Calculated properties

PtNiTe2 (R3m) (with +1% equibiaxial strain applied parallel to (0001)) was studied in rev-vdW-DF2, where its N(E) within ~0.4 eV of E_F equals 0.525 states/eV per atom.
Nb4V2C3 (C2/m) was studied in r²SCAN+D3(BJ)-ATM+SOC, where its N(E) within ~0.4 eV of E_F equals 0.503 states/eV per atom.
CaMgNi4 (F-43m) was studied in DFT (PBE), where its N(E) within ~0.4 eV of E_F equals 0.915 states/eV per atom.
Within DFT (PBE), Cu3Ni (Pm-3m) (remark: doubtful) is found to have a N(E) within ~0.4 eV of E_F of 0.584 states/eV per atom.